Simulation summary

Calculations on trigonal Hf1 S1 Ta1 Te3 (P3m1) with r²SCAN (remark: doubtful: it includes the strain energy of another functional's geometry) yield a formation energy of -0.8 eV per atom.
Calculations on Sr2CdGeN (P21/m) with HSE06 yield a density of states within about 0.2 eV of the Fermi level of 0.360 states/eV per atom.
Calculations on C30H36Br2N2O4 (P-1) with rVV10 (remark: doubtful: the cell isn't fully relaxed) yield a mean electron effective mass of 3.75 electron masses.
With PBEsol+DMFT, we obtain for tetragonal Co4 Cu3 (I4/mmm) a largest lasting moment of a d shell in the paramagnet of 0.985 μB, a largest instantaneous moment of a d shell of 1.663 μB and a mass enhancement of the quasiparticles of 2.768.
Calculations on InGaPAs (Pmm2) (-1.6% biaxial strain in the (001) plane) with GGA-PBEsol yield a mean electron effective mass of 0.03 electron masses.
With PET-OMat-S (machine-learned potential), we obtain for tetragonal Mg1 Ni5 Sn1 (P4/mmm) a bulk modulus of 130 GPa.
Calculations on cubic K3 Na1 Nb4 O12 (Im-3m) (-2.4% biaxial strain parallel to (111)) with PET-OMat-S (machine-learned potential) yield a volume of 13 Å³ per atom.
Calculations on 15R-SiC (applied [11-20]–[1-100] shear of +1.5%) with HSE06 yield a computed smallest direct gap of 4.271 eV. In the lab, unstrained SiC (3C, F-43m) shows a smallest direct gap of 6.0 eV (298 K).